At the CCSD(T)//PBE0-D3(BJ) level, the gas-phase reaction Al(C2H5)2(dmap) → Al(CH3N(CH2)CH2CH(CH3)O)(C2H5) + C2H6 (dmap: 1-dimethylamino-2-propoxide) (remark: not checked against measurements) shows a molar reaction enthalpy at 298 K of 96.1 kJ mol⁻¹.

At the PW6B95-D3(BJ)//ωB97X-D3(BJ) level, the gas-phase reaction HfCp2Cl2 + SiH3OH → Hf(OSiH3)CpCl2 + CpH (second reactant: a molecular model of a lone silanol, in its smallest model; surface modeled: silica) (remark: not checked against measurements) shows a ΔH of reaction at 298 K of -4.7 kJ mol⁻¹.

At the PBE0-D3(BJ)//ωB97X-D3(BJ) level, the metathesis reaction NbBr₅ + Zn(C₂H₅)₂ → Nb(C₂H₅)Br₄ + Zn(C₂H₅)Br in the gas phase (remark: not checked against measurements) shows a ΔH of reaction at 298 K of -67.2 kJ mol⁻¹.

According to ωB97M(2)//PBE0-D3(BJ), the gas-phase reaction SiH2Cl2 → SiH2Cl + Cl (remark: not checked against measurements) has a molar reaction enthalpy at 298 K of 463.3 kJ mol⁻¹.

According to r2SCAN-D4//ωB97X-D3(BJ), Ru(CO)₄ + HCl → RuHCl(CO)₄ (gas phase, oxidative addition) (remark: the same calculation in ωB97M-V missed its lab check on transition metals' reaction enthalpies) has a ΔH of reaction at 298 K of -128.1 kJ mol⁻¹.

At the CCSD(T)//ωB97X-D3(BJ) level, the gas-phase reaction of TaCl₅ with HN(CH₃)₂ to form Ta(N(CH₃)₂)Cl₄ by proton transfer and HCl elimination (remark: the same calculation in ωB97M-V missed its lab check on transition metals' reaction enthalpies) shows a ΔH of reaction at 298 K of -6.4 kJ mol⁻¹.

At the PW6B95-D3(BJ)//ωB97X-D3(BJ) level, the reaction of Ni(CH₂CHCH₂)₂ with Si₂H₆ to form Ni(CH₂CHCH₂)(SiH₃) and SiH₃CH₂CHCH₂ in the gas phase (remark: not checked against measurements) shows a ΔH of reaction at 298 K of 102.7 kJ mol⁻¹.

According to rev-vdW-DF2//PBE0-D3(BJ), the gas-phase reaction cyclo[C(CH2CH3)(SiH3)CHCHCHCH] → cyclo[C(SiH3)CHCHCHCH] + C2H5 has a molar reaction enthalpy at 298 K of 289.5 kJ mol⁻¹.

According to ωB97M-V//PBE0-D3(BJ), the gas-phase reaction MoOBr → MoO + Br (remark: not checked against measurements) has a molar reaction enthalpy at 298 K of 395.4 kJ mol⁻¹.

At the PW6B95-D3(BJ)//ωB97X-D3(BJ) level, the gas-phase addition of NH₃ to iridium mono(acetylacetonate) affording IrH(acac)(NH₂) (acac: acetylacetonate) (remark: the same calculation in ωB97M-V missed its lab check on transition metals' reaction enthalpies) shows a ΔH of reaction at 298 K of -199.3 kJ mol⁻¹.

At the optB88-vdW//PBE0-D3(BJ) level, the gas-phase reaction IrH(PF3)4 → Ir(PF3)4 + H (remark: not checked against measurements) shows a molar reaction enthalpy at 298 K of 331.5 kJ mol⁻¹.

According to PBE0-D3(BJ)//ωB97X-D3(BJ), the gas-phase abstraction Rh(cod)Cp + H → Rh(cyclo[CH2CH2CHCHCH2CHCHCH])Cp + H2 (cod: 1,5-cyclooctadiene) (remark: the same calculation in ωB97M-V missed its lab check on transition metals' reaction enthalpies) has a ΔH of reaction at 298 K of -57.6 kJ mol⁻¹.

According to PW6B95-D3(BJ)//ωB97X-D3(BJ), the gas-phase reaction SiCl₄ + CH₃OH → SiCl₃OCH₃ + HCl has a ΔH of reaction at 298 K of -27.7 kJ mol⁻¹.

At the ωB97M-V//PBE0-D3(BJ) level, the gas-phase reaction Al(C2H5)2I → Al(C2H5)(CH2)I + CH3 (remark: not checked against measurements) shows a molar reaction enthalpy at 298 K of 348.0 kJ mol⁻¹.

According to PBE0-D3(BJ)//ωB97X-D3(BJ) (ωB97X-V for some structures), the gas-phase reaction MoOF4 + cyclo[NHSiH2NHSiH2] → Mo(cyclo[NSiH2NHSiH2])(OH)F4 (second reactant: a molecular model of a silazane ring of two Si; surface modeled: silicon nitride) (remark: not checked against measurements; a structure keeps a stray imaginary mode) has a ΔH of reaction at 298 K of 28.4 kJ mol⁻¹.

According to PBE0-D3(BJ), the gas-phase reaction Ir(allyl)(chd) + NH3 → Ir(NH2)(chd) + propene (chd: 1,3-cyclohexadiene) (remark: not checked against measurements) has an enthalpy change of the reaction at 298 K of 48.2 kJ mol⁻¹ and an entropy of reaction at 298 K and 1 bar of 34 J/(mol K).